Computed values

| Compound | Space group | Case | Functional | Remark | DOS near E_F (about ±0.2 eV) [states/eV per atom] |
|---|---|---|---|---|---|
| monoclinic CoGe | - | - | DFT-LDA | - | 0.558 |
| beta-tin Si | I41/amd | (110) surface, 6.8 Å film | DFT (PBE) | doubtful: the k-mesh, or the interpolation on it, may be too coarse | 0.445 |
| PbSnSe2Te | R3m | free-standing 2D crystal, 2 layers | DFT-LDA | - | 0.437 |
| CaLi2 | - | slab cut parallel to the (10-10) plane, about 11 Å thick | r²SCAN+SOC | - | 0.703 |